{"compound": "pre-reactive complex for the protonolysis reaction Ti(OH)2Br2 + H2O → Ti(OH)3Br + HBr in the gas phase", "system": "singlet", "method": "ωB97X-D3(BJ)", "entropy change from the isolated reactants at 298 K and 1 bar [J/(mol K)]": -144.4, "sum of Hirshfeld charges on the atoms of the first reactant [e]": -0.15}
{"compound": "third saddle point on the path by which the OH⁻ anion cleaves the Si–N bond of the silicon nitride model compound Si(NH2)3-NH2 in water", "system": "1 further explicit water, etchant at 1 mol/L, associative path; at this point: Si-N breaks", "method": "B3LYP-D4/C-PCM", "distance between the central Si and the leaving N [Å]": 2.724, "absolute value of the imaginary frequency [cm⁻¹]": 109}
{"compound": "the aqueous cleavage of the Cd-Se bond of Cd(OH)(H2O)2-SeH (a cluster model of CdSe) by H3PO4", "system": "3 further explicit waters, etchant at 1 mol/L, direct path with no adduct", "method": "r²SCAN-D4/SMD//B3LYP-D4", "remark": "this method missed its lab check; the change with temperature is unreliable; the metal has fewer neighbors than in many solids, so may react far more easily than its film; the metal may hold too few waters; ωB97M-V's barriers on metals are below measured ones", "per-bond log10 TST rate (rate in s⁻¹) for 1 M etchant at T = 80 °C": 5.8, "per-bond log10 TST rate (rate in s⁻¹) for 1 M etchant at T = 160 °C": 7.4}
{"compound": "initially bare amorphous InGaZnO4, after adsorbing 3.4 HF per nm²", "system": "removal of one surface atom as InF3(g), 1.16 nm² cell", "method": "RPBE//r²SCAN+rVV10", "remark": "not checked against measurements; a rebuilt layer, which a real surface needn't reach; an upper bound; one patch of a glass that a learned potential made", "lowest removal energy found among the sites, with any ligands supplied by the surface [eV]": 4.02}